First-principles data

amorphous GaZnO_x (Ga/Zn = 5/1), Zn atom (neighbours O at 2.01, 2.04, 2.05, 2.06 and 2.12 Å; nearest metal Ga at 2.93 Å; 5.01 Å from the defect) at an O vacancy (charge +1; the missing O was bonded to 2 Ga and 1 Zn; nearest metals Ga at 1.8 Å, Zn at 2.0 Å, Ga at 2.7 Å, Ga at 3.2 Å and Ga at 3.7 Å); r²SCAN (remark: not checked against measurements; a learned potential made the glass; the isotropic part lacks core polarization; this form is never the stable one in HSE06); isotropic value of the ⁶⁷Zn hyperfine A tensor: 11.6 MHz; principal ⁶⁷Zn HFCC (smallest in magnitude): 11.0 MHz; intermediate-magnitude ⁶⁷Zn A-tensor principal component: 11.2 MHz; principal ⁶⁷Zn HFCC (largest in magnitude): 12.6 MHz
Ti(0001) with 0.8 I/nm² on the terrace, etch step *TiI + *I → TiI2(g) (the Ti is an adatom, and takes I from the terrace), 1.19 nm² cell; r2SCAN+rVV10 (remark: r2SCAN+rVV10's magnetism here may be an artefact; the saddle may be that of another motion); zero-point-energy contribution to the activation barrier: -0.01 eV
bare amorphous HfO2, MoCl5 adsorbed on a full inhibitor layer of butanethiol (bound by BuSH → C4H9S* + H*; 0.8 per nm²), 1.19 nm² cell; r2SCAN+rVV10 (remark: not checked against measurements; includes a rearrangement of the surface; one patch of a glass that a learned potential made); non-dissociative adsorption energy (negative if bound): -2.77 eV
4H-SiC(112̄0), otherwise H-terminated, reaction H(g) + SiH3* → SiH2* + H2(g) (abstraction by a radical) at a surface Si atom, a neighbouring C bears H, 1.07 nm² cell; HSE06-D3(BJ)//r2SCAN+rVV10 (remark: not checked against measurements); reaction energy ΔE, separated reactants → separated products: -0.78 eV
initially bare Cu(100), after adsorbing 11.8 N per nm², reaction NH3(g) → N(surface) + 3/2 H2(g), 1.01 nm² cell; rev-vdW-DF2//r2SCAN+rVV10 (remark: r2SCAN+rVV10 missed its lab check; the slab may be too thin); mean reaction energy between zero coverage and this coverage: 1.68 eV
Si2ON2 (Cmc21), Ce on Si's site; HSE (remark: not checked against measurements); full width at half maximum of the emission band at 300 K for hole capture at charge -1: 0.72 eV
the reaction C2H6* → 2 CH3* on Ru(0001); harmonic transition-state theory on optB88-vdW//rev-vdW-DF2 (remark: the same calculation in rev-vdW-DF2 missed its lab check on barriers); log10(k1/s⁻¹), forward step, T = 200 °C: -9.7; log10(k1/s⁻¹), forward step, T = 300 °C: -6.0; log10(k1/s⁻¹), forward step, T = 400 °C: -3.4; log10 of the reverse rate constant in s⁻¹ at 300 °C, per site at unit coverages: -7.9; log10 of the reactive sticking probability at 300 °C: -17.6
H/Si₀.₅Ge₀.₅(100)-(2×1) with two H per dimer, one on each atom, C atom (in C5H9O2; bonded to 2 C and O) of reacted acetylacetone (enol) (turned into C5H9O2 (with H from the slab, on Si)), coverage 0.82 per nm²; r2SCAN ΔSCF on r2SCAN+rVV10 geometries (remark: not checked against measurements; one random arrangement of the alloy; other products may be lower); C 1s binding energy shift vs. gas-phase acetylacetone (reference C bonded to O and 2 C, bond lengths to non-H atoms 1.25, 1.43 and 1.50 Å): -2.20 eV; initial-state part of the C 1s shift (relative to C bonded to O and 2 C in gaseous Hacac, 1.25, 1.43 and 1.50 Å from its heavy neighbours): -0.65 eV; final-state (screening) part of the C 1s shift (relative to C bonded to O and 2 C in gaseous Hacac, 1.25, 1.43 and 1.50 Å from its heavy neighbours): -1.55 eV
carbon ad-atom on a single freestanding sheet of 2H-phase MoS₂; dielectric-dependent range-separated hybrid r2SCAN; stable defect charge q (EF = midgap): 0.00 e; upper limit of the stable charge-state range: 2 e; lower end of the range of stable charges: -1 e
(0001)-oriented graphite, one impact of a neutral 14 eV Ar atom, incident at 45° from the normal, on a line that passes 1.42 Å from C at the top and 0.43 Å from C at the top, slab at 0 K; r2SCAN molecular dynamics (remark: one trajectory, not a mean); kinetic energy of the retained atoms at the end of the 180 fs run: 3.97 eV; potential energy change at the end of the simulation (180 fs): 2.59 eV; final energy loss to the surrounding solid through damping after 180 fs: 1.53 eV
gaseous GeH2(OMe)2, name: dimethoxygermane; ωB97M-V//ωB97X-D3(BJ); positive-ion energy change on relaxing from the neutral's geometry: -0.70 eV
CInZr₂ MAX phase (No. 194), r2SCAN structure; GGA-PBEsol; ballistic-limit conductance per cross-sectional area, current crossing the (0001) plane: 0.142 ×10¹⁵ S/m²; ballistic-limit conductance per cross-sectional area, current crossing the (101̄0) plane: 0.418 ×10¹⁵ S/m²; ballistic-limit conductance per cross-sectional area, current crossing the (112̄0) plane: 0.396 ×10¹⁵ S/m²; ballistic-limit conductance per cross-sectional area, current crossing the (101̄1) plane: 0.413 ×10¹⁵ S/m²
InMe3 adsorbed on α-quartz SiO2(0001) with 9.7 geminal silanols per nm², coverage 0.70 per nm², intact; RPBE-D3//r2SCAN+rVV10 (remark: the same calculation in r2SCAN+rVV10 missed its lab check); E_ads (negative for stable adsorption): -0.47 eV
gas-phase ion-pair formation e⁻ + Ta(tBu)Cl4 → Ta(tBu)Cl3⁺ (rearranged) + Cl⁻ + e⁻; r2SCAN-D4//ωB97X-D3(BJ) (remark: not checked against measurements); Eth (thermochemical, 0 K): 6.56 eV
cell of 8 TiO₂ units in the α-PbO₂ structure with 1 Ti exchanged for Pb and 2 O for F, lowest arrangement found, stress-free, space group P1; r2SCAN+rVV10 (remark: not checked against measurements; the α-PbO2-type cell is partly reconstructed; functionals give different forms of the α-PbO2-type cell; the α-PbO2-type cell's phonons weren't tested); lattice constant along the shortest axis: 4.714 Å; second-longest lattice constant: 4.987 Å; largest unit cell length: 5.716 Å; volume per formula unit: 33.58 Å^3; maximum atomic displacement from ideal positions: 0.48 Å
diamond cubic Si (Fd-3m), Tc on Si's site, charge 0, spin 1/2, about D2d symmetry, nucleus: Si with 3 Si at 2.36 Å and 1 Tc at 2.37 Å, 2.37 Å from the atom with the most spin, mean of 4 alike; r2SCAN on HSE06 geometries; ∫(ρ↑ − ρ↓) dV over the atom's Voronoi cell: -0.009 electrons
hydroxylated anatase TiO₂(001) surface (4.7 terminal OH/nm²), F atom (in F5Mo; bonded to Mo, and to Ti of the surface; F-Mo 2.21 Å, F-surface Ti 1.92 Å) of reacted MoF6 (split into F5MoO (with O from the slab, on Ti) and F (on Ti)), coverage 0.78 per nm²; HSE06 ΔSCF on r2SCAN+rVV10 geometries (remark: its lab check passed, but had no case like this; the real surface's full reconstruction is left out; other products may be lower); F 1s binding energy (referenced to the vacuum level of the adsorbate-free surface, calibrated to one measured line): 690.87 eV
monoclinic (P21/c) Hf0.5Zr0.5O2 with Be on 6.25% of the cation sites and compensating vacancies on 3.12% of the O sites, stress-free, one quasi-random Hf15Zr15Be2O62 cell; GGA-PBEsol (remark: not checked against measurements); ΔE relative to the polar Pca2_1 phase: -50.5 meV per formula unit
an isolated pair of neutral Li and Tl atoms, lowest electronic state found, relative to the separate atoms; scalar-relativistic LDA (remark: not checked against measurements; lacks spin-orbit coupling, which matters here); interaction energy at a separation of 1.3 Å: 11.58 eV; interaction energy at a separation of 1.4 Å: 7.789 eV; interaction energy at a separation of 1.5 Å: 5.192 eV; interaction energy at a separation of 1.6 Å: 3.396 eV; interaction energy at a separation of 1.8 Å: 1.295 eV; interaction energy at a separation of 2 Å: 0.213 eV
InGaZnO₄ in a low-density amorphous state at 4.75 g/cm³, O atom (bonded to 1 In and 3 Zn; 3.31 Å from the defect) at an O vacancy (charge 0; the missing O was bonded to 3 In; nearest metals In at 1.7 Å, In at 1.9 Å, In at 2.0 Å, Zn at 3.1 Å and Zn at 3.4 Å); r²SCAN (remark: not checked against measurements; a learned potential made the glass; with the core hole its sign may differ); initial-state ΔBE(O 1s) vs. the O mean in the defect-free film: 0.40 eV; initial-state O 1s core-level binding energy shift relative to the same atom in the defect-free structure: 0.00 eV
clean Co(0001), C atom (bonded to 3 H and Si; one of 3 alike) of intact adsorbed SiMe3(NMe2), coverage 1.19 per nm²; RPBE ΔSCF on r2SCAN+rVV10 geometries (remark: its lab check passed, but had no case like this; the hole is probably overscreened in this small cell); C 1s binding energy (referenced to the Fermi level, calibrated to one measured line): 284.13 eV
isolated N⁰–Na⁰ atom pair, lowest electronic state found, relative to the separate atoms; scalar-relativistic LDA (remark: not checked against measurements); interaction energy at a separation of 0.3 Å: 840.2 eV; interaction energy at a separation of 0.35 Å: 587.7 eV; interaction energy at a separation of 0.4 Å: 417.0 eV; interaction energy at a separation of 0.45 Å: 300.1 eV; interaction energy at a separation of 0.5 Å: 218.6 eV; interaction energy at a separation of 0.6 Å: 121.1 eV
amorphous InGaO_x (In/Ga = 3/1), O atom (bonded to 3 In and 1 Ga; 2.77 Å from the defect) at interstitial H (charge -1; as H on metal; nearest metals Ga at 1.5 Å, Ga at 3.0 Å, In at 3.0 Å, Ga at 3.1 Å and Ga at 3.2 Å); LAK on r2SCAN geometries (remark: such values missed their lab check; a learned potential made the glass; usually not the lowest form at this charge); ¹⁷O quadrupolar coupling constant C_Q: 3.23 MHz
adsorbate-free m-ZrO₂(1̄11), etch step *ZrBr + HBr(g) → *ZrBr-Br + H (on 1 O) (HBr splitting its H-Br bond; once the site has reacted with 1 HBr), 1.33 nm² cell; RPBE//r2SCAN+rVV10 (remark: not checked against measurements; a barrierless path may exist; a higher saddle may lie on the way; other bonds change too; the product isn't quite the equation's; the saddle covers only a later part of the step; the saddle covers only part of the step); reverse activation barrier, Ea,rev: 0.39 eV
hydroxyl-terminated α-Al₂O₃(0001) at a bridging OH coverage of 15.3 nm⁻², O atom (bonded to C and Ti; accepting 2 H bonds from O; one of 4 alike) of intact adsorbed Ti(OiPr)4, coverage 0.73 per nm²; r2SCAN on r2SCAN+rVV10 geometries; O Bader charge (ground state): -1.17 e; QTAIM charge of O in the presence of the core hole, including the hole's charge: -0.71 e; Bader electrons gained by the adsorbate upon core-hole creation (overestimates the charge transfer): 0.11; highest minus lowest initial-state O 1s core-level shift (CLS) among like atoms: 0.43 eV
polar Pca2₁ Hf₀.₅Zr₀.₅O₂ containing Gd on 6.25% of cation sites together with compensating O-site vacancies on 1.56% of O sites, (001) film at 0% biaxial strain, one quasi-random Hf15Zr15Gd2O63 cell, uniform polarization reversal with oxygen crossing the cation planes, through Pbcm; r2SCAN+rVV10 (remark: 4f levels left out); transition-state volume per cation: 33.25 Å^3; theoretical band gap (at the transition state): 3.9 eV
gaseous In(NMe2)⁻, doublet, anion of: (dimethylamido)indium; ωB97X-D3(BJ) (remark: more diffuse functions might bind the anion more); interatomic distance d(In-N): 2.142 Å
phosphorus–oxygen bond rupture in a cluster model of P2O5–SiO2 glass, PO(OH)₂-OSi(OH)₃, on reaction with H₃PO₄ in aqueous media, 3 further explicit waters, etchant at 1 mol/L, direct path with no adduct; PBE0-D3(BJ)/SMD//B3LYP-D4 (remark: this method missed its lab check; the change with temperature is unreliable); log10 of the Eyring rate constant per bond (s⁻¹) at 80 °C and 1 M etchant: -9.8; log10 of the Eyring rate constant per bond (s⁻¹) at 160 °C and 1 M etchant: -6.2
e + RuO(OH)₂ → O + Ru(OH)₂+ + 2e (dissociative ionization, gas phase); CCSD(T)//ωB97X-D3(BJ) (remark: not checked against measurements; some of this molecule's thresholds have a large triples correction; a ground state's spin is unsure); Eth (thermochemical, 0 K): 13.45 eV
wurtzite AlN with Ga on 16.7% of the cation sites and Lu on 16.7% of the cation sites, stress-free, one quasi-random Al32Ga8Lu8N48 cell, single domain; LDA (remark: the same calculation in r2SCAN+rVV10 missed its lab check); piezoelectric strain coefficient d33: 9.8 pm/V; piezoelectric strain coefficient d31: -4.0 pm/V; piezoelectric strain coefficient d15: -3.8 pm/V; d33,f (clamped film, along c): 6.30 pm/V
bare Ru(0001) versus amorphous SiO2 with 4.1 OH per nm², initial uptake of bis(ethylcyclopentadienyl)ruthenium after the inhibitor 2,2,6,6-tetramethyl-3,5-heptanedione (enol) (100 Pa; a full layer wherever it stays), precursor at 10 Pa; transition-state theory on r2SCAN+rVV10 (no better than guessing on published processes) (remark: this method missed its lab check on sticking probabilities; first steps on ideal surfaces, not a film's selectivity; one patch of a glass that a learned potential made; the slab has a lower form; this approach missed its lab check on selectivity; uptake on Ru(0001) is rough; uptake on SiO2 may be too low); decadic logarithm of the uptake rate ratio r(Ru(0001))/r(SiO₂) at 250 °C: 19.3; decadic logarithm of the uptake rate ratio r(Ru(0001))/r(SiO₂) at 350 °C: 16.1
gas-phase dissociative ionization e⁻ + isoprene → CH3C(CH2)CCH2⁺ + H + 2 e⁻, parent molecule: 2-methyl-1,3-butadiene; PBE0-D3(BJ)//ωB97X-D3(BJ); Eth (thermochemical, 0 K): 11.43 eV